Computed values

## YAl₃N₄ (Cm, no. 8), Cu in an interstitial position (Cuᵢ), an ordered alloy
DD-RSH-CAM results
remark: this charge state isn't settled
distance between Cu and its nearest neighbor N in the +3 charge state: 1.89 Å
distance between Cu and its nearest neighbor N in the +1 charge state: 1.84 Å
distance between Cu and its nearest neighbor N in the -1 charge state: 2.21 Å

## hexagonal boron nitride, substitutional Cu impurity at the B site
r²SCAN+rVV10 results
distance between Cu and its nearest neighbor N in the +1 charge state: 1.85 Å
off-center distance of the Cu dopant, charge state +1: 1.13 Å
distance between Cu and its nearest neighbor N in the -1 charge state: 1.84 Å
off-center distance of the Cu dopant, charge state -1: 1.21 Å
distance between Cu and its nearest neighbor N in the -2 charge state: 1.92 Å
off-center distance of the Cu dopant, charge state -2: 1.44 Å